Compound	Symmetry	System	Method	Remark	Result
CF₃COOH at bare θ-TaN(0001) with Ta termination	-	non-dissociative adsorption, θ = 1.12 nm⁻²	r2SCAN+rVV10	the surface is metastable, as it has a lower form; at best metastable, as a reacted form is lower in r2SCAN+rVV10	net charge of the adsorbed species by Bader partitioning -1.27 e; adsorption-induced work function change -0.39 eV
single Rh adatom on free-standing pristine monolayer 1H-MoS₂ under 6% biaxial tensile strain	-	-	rev-vdW-DF2 on r2SCAN+rVV10 geometries	the same calculation in r2SCAN+rVV10 missed its lab check	depth of the deepest binding site below the free-atom energy (positive if bound) 3.84 eV; energy at the top of the pass-through barrier, relative to the atom far from the sheet -2.58 eV
aluminum nitride AlN	P6₃mc	periodically ordered alloy containing 1 B_Al per 4 Al lattice sites, wurtzite phase, neutral Al₃BN₄ cell with P3m1 symmetry, B ordered in complete (0001) layers, under uniaxial tensile stress along [0001]	DFT (PBEsol)	-	Cauchy stress at 1% tensile strain 4.41 GPa; Cauchy stress at 2.5% tensile strain 11.1 GPa; Cauchy stress at 5% tensile strain 21.9 GPa; Cauchy stress at 7.5% tensile strain 31.9 GPa; Cauchy stress at 10% tensile strain 40.3 GPa; Cauchy stress at 12.5% tensile strain 46.6 GPa
Pca2₁ HfO₂ with Ce on 12.5% of cation sites, the dopants filling neighbouring cation planes one after another along b	-	Pbcm-mediated uniform switching, O displaced through the metal planes, Hf₂₈Ce₄O₆₄ supercell, no external stress	DFT-LDA	not checked against measurements	energy difference between the reversed and initial states at fixed dopant positions -0.2 meV per formula unit; spontaneous polarization P_s (half the switched charge along c) 72.4 μC/cm²
diamond cubic Si	-	substitutional Sb impurity complexed with interstitial Cl, total spin moment of 0 μB in the +2 charge state and 1 μB in the +1 charge state	hybrid DFT (HSE06)	one charge is never the lowest (negative U); the pair isn't bound at some charges; from an extrapolated curve; such barriers missed their lab check, and real ones can be far lower	classical hole trapping barrier from configuration-coordinate potential energy curves, defect charge +1 before capture 0.10 eV
indium gallium zinc oxide InGaZnO₄	P2/m	Li atom occupying a Zn lattice site complexed with a Zn antisite on the Ga site, no cation disorder, lowest-energy defect geometry at each charge	hybrid DFT (HSE06)	not checked against measurements	Ω_rel at q = 0 6.1 Å³; rate of change of formation energy with (001) in-plane biaxial tensile strain at charge 0 -91 meV/%; strain coefficient of the formation energy for uniaxial stress along [100], tension positive, charge state q = 0 -68 meV/%
zinc-blende ZnS	-	Na atom occupying a Zn lattice site complexed with interstitial H, charge 0, C3v symmetry, local vibrational mode: the 2nd highest of 8, a bend or wag of H across its bond to S, 2-fold degenerate	RPBE at r2SCAN's lattice	-	harmonic mode frequency ω (64-site supercell, Brillouin zone sampled at one point) 490 cm^-1
isolated neutral Mg–Ni diatomic system	-	ΔE = E_pair − ΣE_atom, lowest electronic state identified	scalar-relativistic PBE0	not checked against measurements	two-body interaction energy at 0.15 Å separation 11280.8 eV; two-body interaction energy at 0.2 Å separation 6446.3 eV; two-body interaction energy at 0.25 Å separation 4109.4 eV; two-body interaction energy at 0.3 Å separation 2705.3 eV; two-body interaction energy at 0.35 Å separation 1817.2 eV; two-body interaction energy at 0.4 Å separation 1260.7 eV
monoclinic ZrO₂	P2₁/c	interstitial La (Laᵢ) diffusion, path: the lowest for long-range travel along one line, charge +3	DFT (PBEsol)	a rival form or path lies close; not checked against measurements	lowest eigenvalue of the saddle-point elastic dipole tensor relative to the orientation-averaged ground state (positive for lattice expansion) -12.5 eV; middle principal value of the elastic dipole difference between the transition state and the orientational average of the ground state, positive for expansion -8.2 eV; ΔP_max, largest principal elastic dipole of the transition state after subtracting the orientation-averaged ground-state dipole (positive for dilatation of the crystal) 1.4 eV
amorphous Si3N4 with 4.3 NH2 and 4.3 NH per nm²	-	reaction W(CO)6 → W(CO)5* + CO, 1.16 nm² cell, gas at 10 Pa	transition-state theory on optB88-vdW//r2SCAN+rVV10	r2SCAN+rVV10 missed its lab check on sticking probabilities; its edge-sharing tetrahedra may be unusually reactive; one patch of a glass that a learned potential made; the slab has a lower form; with estimated vibrations	log₁₀ of the net reaction rate per surface site (s⁻¹) at 150 °C, side reactions ignored -8.4; log₁₀ of the net reaction rate per surface site (s⁻¹) at 250 °C, side reactions ignored -6.9; log₁₀ of the net reaction rate per surface site (s⁻¹) at 350 °C, side reactions ignored -5.9; log₁₀ of the net reaction rate per surface site (s⁻¹) at 450 °C, side reactions ignored -5.1
reaction Ru(chd)(CO)3* → Ru(cyclo[CH2CHCHCHCHCH])(CO)3* + H* on Ru(0001) precovered with 7.5 CO per nm²	-	1.59 nm² cell, chd: 1,3-cyclohexadiene	harmonic transition-state theory on optB88-vdW//rev-vdW-DF2	the same calculation in rev-vdW-DF2 missed its lab check on clean surfaces' barriers; the barrier may be too high, as the path starts above the reactants' lowest state	log10(k_1/s⁻¹), forward step, T = 200 °C -1.0; log10(k_1/s⁻¹), forward step, T = 300 °C 1.6; log10(k_1/s⁻¹), forward step, T = 400 °C 3.5; log10 of the site-normalized backward rate constant in s⁻¹ at unit coverages, 300 °C 2.3; log10 of the reactive uptake coefficient at 300 °C, excluding site blocking by the layer 0.0
an isolated pair of neutral Pt atoms	-	lowest electronic state found, relative to the separate atoms	scalar-relativistic ωB97M-V	not checked against measurements	two-body interaction energy at 0.45 Å separation 7963.8 eV; two-body interaction energy at 0.5 Å separation 5529.4 eV; two-body interaction energy at 0.6 Å separation 2843.3 eV; two-body interaction energy at 0.7 Å separation 1577.6 eV; two-body interaction energy at 0.8 Å separation 911.6 eV; two-body interaction energy at 0.9 Å separation 541.4 eV